Within PET-MAD-S 1.6 (machine-learned potential), KMgIrCl6 (space group P312, no. 149) is found to have a bulk modulus B_0 of 21 GPa. Nb3Mo2VC2N4 (space group Cm, no. 8) was studied in MACE-MPA-0 (machine-learned potential), where its bulk modulus B_0 equals 347 GPa. Within MACE-MPA-0 (machine-learned potential), CuInSn2O6 (space group R3, no. 146) is found to have a bulk modulus B_0 of 113 GPa. Within DFT (PBEsol), LaZnGe (space group P6_3/mmc, no. 194) is found to have a bulk modulus B_0 of 80 GPa. Within PET-OMat-S (machine-learned potential), Fe2PtPdNi2 (space group P4/mmm) is found to have a bulk modulus B_0 of 159 GPa. Within PET-OMAD-S+D3(BJ) (machine-learned potential), TlGeS3 (space group P-31m) is found to have a bulk modulus B_0 of 43 GPa. Within DFT (r2SCAN), Lu3Pb7 (space group Cmmm) is found to have a bulk modulus B_0 of 56 GPa. W4Ag (space group I4/m) was studied in HISS, where its bulk modulus B_0 equals 283 GPa. Within DFT (r2SCAN), Al5P4As (space group R-3m) is found to have a bulk modulus B_0 of 105 GPa. Within r2SCAN+rVV10, MnGeSe4 (space group C2/m) (on the lattice of MnGeS4) is found to have a bulk modulus B_0 of 80 GPa. Bi4Sb2S9 (space group Cm, no. 8) was studied in PET-OMat-S+D3(BJ) (machine-learned potential), where its bulk modulus B_0 equals 36 GPa. Within DFT (PBEsol), Co2NiGe (space group P4/mmm, no. 123) (remark: doubtful: it relaxed to a cell whose proportions differ from the given one's by over 8%) is found to have a bulk modulus B_0 of 220 GPa. AgBi2F8 (space group C2/m, no. 12) was studied in DFT (PBEsol), where its bulk modulus B_0 equals 82 GPa. Within MEAM (force field), W6Ni7 (space group R-3m, no. 166) is found to have a bulk modulus B_0 of 326 GPa. NbAg2 (space group P6/mmm, no. 191) (same cell size and shape as NbCu2) was studied in MACE-MPA-0 (machine-learned potential), where its bulk modulus B_0 equals 407 GPa. Within DFT (r2SCAN), TiSn2O6 (space group P-31m, no. 162) is found to have a bulk modulus B_0 of 213 GPa.